Computed values

DyMnSi (Pnma)
functional: DFT (r2SCAN)
volume: 19 Å³ per atom

G-La2O7Si2 (P21/c)
functional: DFT (r2SCAN)
shear modulus: 41 GPa
Young's modulus: 107 GPa

Cd2Ge2Sr (103) surface (I4/mmm)
functional: DFT (r2SCAN)
adsorption energy of whole H2 in r2SCAN: -0.10 eV

ε-NTi2 (P42/mnm)
functional: DFT (r2SCAN)
density: 4.95 g/cm³
energy above competing phases: -53 meV/atom
cohesive energy: 6.17 eV/atom
states at Fermi level: 0.45 per eV per atom
experiment: density 4.91 g/cm³ (X-ray density)